DFT results

When an O atom (bonded to 2 In and 1 Ga; 2.70 Å from the defect) at interstitial H (charge +1; as a hydroxyl; nearest metals Zn at 2.3 Å, Zn at 2.4 Å, Zn at 2.5 Å, In at 2.5 Å and In at 2.7 Å) in amorphous InGaZnO4 is calculated with HSE06 on r2SCAN geometries (remark: such values missed their lab check; a learned potential made the glass), the ¹⁷O quadrupole coupling constant (C_Q) is -4.26 MHz.